First-principles data

Compound; System; Method; Remark; Log10 of the rate constant of crossing the barrier in s⁻¹ (from the adsorbed state, 300 °C); Log10 of the rate constant of crossing the barrier in s⁻¹ (from the adsorbed state, 400 °C)
SiO2(101) (α-cristobalite, 4.9 single silanols/nm²); "reaction O-Si(NMe2)3* + NH3 → O-Si(NH2)(NMe2)2* + HNMe2 (co-reactant's ligand exchange; following O-H* + Si(NMe2)4 → O-Si(NMe2)3* + HNMe2; the grafted Si is bonded to one O of the surface), periodic cell with a 1.63 nm² cross section"; transition-state theory on RPBE//r²SCAN+rVV10; "r2SCAN+rVV10 missed its lab check on barriers; a higher saddle may lie on the way"; -6.2; -3.8